DFT results

Al5As3S3 (Pmm2), Mn on Al's site, site 2h at 0.5 0.18 0.5 by r2SCAN with HSE06 band edges -> emission width at 300 K (electron capture at charge 0) 0.27 eV